Simulation summary

At the r2SCAN+D3(BJ) level, Br substituting for I (next to 2 Cd) in CdZnI4 in P-4m2 (1 in 16) shows a lattice parameter a of 4.241 Å, a c lattice constant of 12.71 Å, an average distance from the dopant site to its 2 nearest neighbors of 2.635 Å and a lattice volume change on a per-atom basis of -1.056 %.

According to r2SCAN meta-GGA, tetragonal ordered Ta₀.₂Nb₀.₈ in I4/m, #87 has a lattice parameter a of 7.381 Å, a c lattice constant of 3.304 Å, a mass per unit volume of 10.19 g/cm^3, an average nearest-neighbor distance ⟨dNN⟩ of 2.838 Å and an average distance from Ta to its 14 nearest neighbors of 3.050 Å.

At the HSE06 hybrid DFT level, a La-for-Y substitution (La(Y)) in rhombohedral InO₆Y₃ in R3̄, #148 (1 out of 12) shows a lattice parameter a of 9.534 Å, a c lattice constant of 11.09 Å, an average distance from the dopant site to its 6 nearest neighbors of 2.397 Å and a lattice volume change on a per-atom basis of 1.182 %.

According to r2SCAN meta-GGA, a S-for-P substitution (S(P)) in triclinic As₂GaIn₂P in P1, #1 (1 out of 6) has a lattice parameter a of 5.907 Å, a cell length b of 7.226 Å, a c lattice constant of 8.370 Å, an average distance from the dopant site to its 4 nearest neighbors of 2.612 Å and a lattice volume change on a per-atom basis of 1.029 %.

At the r2SCAN meta-GGA level, a Cl-for-Se substitution (Cl(Se)) (site 4 of 4) in monoclinic Mg₃Pb₄S₃Se₄ in Cm, #8 (1 out of 12) shows a lattice parameter a of 6.981 Å, a cell length b of 3.991 Å, a c lattice constant of 24.48 Å, an average distance from the dopant site to its 6 nearest neighbors of 3.024 Å and a lattice volume change on a per-atom basis of -0.260 %.

According to r2SCAN meta-GGA, monoclinic ordered Sn₀.₂Si₀.₈ in Cm, #8 has a lattice parameter a of 6.925 Å, a cell length b of 20.08 Å and a c lattice constant of 4.001 Å.

At the r2SCAN meta-GGA level, a B-for-S substitution (B(S)) in rock-salt SSc in Fm3̄m, #225 (1 out of 16) shows a lattice parameter a of 5.200 Å, an average distance from the dopant site to its 6 nearest neighbors of 2.397 Å and a lattice volume change on a per-atom basis of -0.551 %.

At the r2SCAN meta-GGA level, a Mg-for-Na substitution (Mg(Na)) in rhombohedral ordered Cs₁.₅Na₁.₅As in R3̄m, #166 (1 out of 12) shows a lattice parameter a of 6.815 Å, a c lattice constant of 24.80 Å, an average distance from the dopant site to its 2 nearest neighbors of 2.510 Å and a lattice volume change on a per-atom basis of 1.805 %.

According to r2SCAN+rVV10, CrSeI in P21/m has a lattice parameter a of 6.500 Å, a cell length b of 3.761 Å, a c lattice constant of 6.609 Å, a mass per unit volume of 5.310 g/cm^3, an average nearest-neighbor distance ⟨dNN⟩ of 2.581 Å and a conventional unit-cell parameter β of 93.25 degrees.

At the r2SCAN meta-GGA level, SiGe in P-4m2 shows a lattice parameter a of 3.924 Å and a c lattice constant of 11.10 Å.

According to r2SCAN meta-GGA, an As-for-Sb substitution (As(Sb)) in hexagonal Ca₃NSb in P6₃/mmc, #194 (1 out of 6) has a lattice parameter a of 6.813 Å, a c lattice constant of 5.951 Å, an average distance from the dopant site to its 12 nearest neighbors of 3.506 Å and a lattice volume change on a per-atom basis of -1.388 %.

According to r2SCAN meta-GGA, Ca substituting for La in La2CuAl6Si4 in R-3m (1 in 8) has a lattice parameter a of 4.162 Å, a c lattice constant of 52.67 Å, an average distance from the dopant site to its 6 nearest neighbors of 3.062 Å and a lattice volume change on a per-atom basis of -0.297 %.

According to r2SCAN meta-GGA, Ni substituting for Cu in Ag2CuAl2 in R3m (1 in 7) has a lattice parameter a of 2.860 Å, a c lattice constant of 32.80 Å, an average distance from the dopant site to its 12 nearest neighbors of 2.713 Å and a lattice volume change on a per-atom basis of -0.293 %.

At the r2SCAN meta-GGA level, monoclinic Al₆As₂P₃Sb in Cm, #8 shows a lattice parameter a of 13.27 Å, a cell length b of 4.001 Å and a c lattice constant of 11.32 Å.

According to HSE06 hybrid DFT, a H-for-O substitution (H(O)) in rhombohedral Ca₂O₆SrTe in R3̄, #148 (1 out of 18) has a lattice parameter a of 5.938 Å, a c lattice constant of 14.32 Å and a lattice volume change on a per-atom basis of 2.148 %.

According to r2SCAN meta-GGA, monoclinic La₂OsRhSi₄ in Pm, #6 has a lattice parameter a of 4.273 Å, a cell length b of 4.137 Å, a c lattice constant of 8.897 Å, a mass per unit volume of 7.431 g/cm^3, an average nearest-neighbor distance ⟨dNN⟩ of 2.587 Å and an average distance from Os to its 4 nearest neighbors of 2.397 Å.

According to r2SCAN meta-GGA, rhombohedral As₄In₇PSb₂ in R3m, #160 has a lattice parameter a of 4.388 Å and a c lattice constant of 75.44 Å.

At the DFT (PBEsol) level, rhombohedral Ir₃Zn₂ in R3̄m, #166 shows a lattice parameter a of 2.732 Å, a c lattice constant of 31.90 Å, a mass per unit volume of 17.09 g/cm^3, an average nearest-neighbor distance ⟨dNN⟩ of 2.638 Å and a smallest interatomic separation of 2.634 Å.

According to r2SCAN meta-GGA, an Au-for-Pd substitution (Au(Pd)) (site 2 of 2) in orthorhombic BaGePd₃ in Imma, #74 (1 out of 18) has a lattice parameter a of 5.787 Å, a cell length b of 9.440 Å, a c lattice constant of 8.035 Å, an average distance from the dopant site to its 6 nearest neighbors of 2.748 Å and a lattice volume change on a per-atom basis of 0.731 %.

At the DFT (PBEsol) level, rhombohedral Ni₃S₃Zr in R3̄, #148 shows a lattice parameter a of 6.257 Å and a c lattice constant of 17.87 Å.

According to r2SCAN meta-GGA, a N-for-P substitution (N(P)) (site 3 of 3) in orthorhombic AsGa₈P₆Sb in Amm2, #38 (x_N = 5.56%) has a lattice parameter a of 7.807 Å, a cell length b of 7.818 Å, a c lattice constant of 11.05 Å, an average distance from the dopant site to its 4 nearest neighbors of 2.068 Å and a lattice volume change on a per-atom basis of -2.093 %.

At the DFT (PBEsol) level, an Ag-for-Fe substitution (Ag(Fe)) (site 1 of 3) in monoclinic Co₇Fe₆Mn in P2/m, #10 (x_Ag = 8.33%) shows a lattice parameter a of 2.450 Å, a cell length b of 3.953 Å, a c lattice constant of 16.14 Å, an average distance from the dopant site to its 8 nearest neighbors of 2.532 Å and a lattice volume change on a per-atom basis of 1.952 %.

At the DFT (PBEsol) level, hexagonal BNi₄Yb in P6/mmm, #191 shows a lattice parameter a of 4.908 Å and a c lattice constant of 6.815 Å. Measurements on it find a = 4.935 Å (298 K).

At the r2SCAN meta-GGA level, K3Ta2PbO9 in P-3m1 shows a lattice parameter a of 5.766 Å and a c lattice constant of 7.083 Å.